Simulation summary

La₃PTe₂ [No. 71]
functional: r2SCAN+rVV10
width of the hyperbolic region: 0.00 eV
mean imaginary dielectric constant ε₂ due to interband transitions at wavelengths of 800 to 2500 nm: 5.1

Os₂Al₃ [No. 139]
functional: r2SCAN
width of the hyperbolic region: 0.68 eV
mean imaginary dielectric constant ε₂ due to interband transitions at wavelengths of 800 to 2500 nm: 6.0

Sr2Pd15Au2 [R-3m]
functional: r2SCAN
width of the hyperbolic region: 0.00 eV
mean imaginary dielectric constant ε₂ due to interband transitions at wavelengths of 800 to 2500 nm: 43

Sr₂PdAuSb₂ [No. 187]
functional: r2SCAN+rVV10
width of the hyperbolic region: 0.31 eV
mean imaginary dielectric constant ε₂ due to interband transitions at wavelengths of 800 to 2500 nm: 10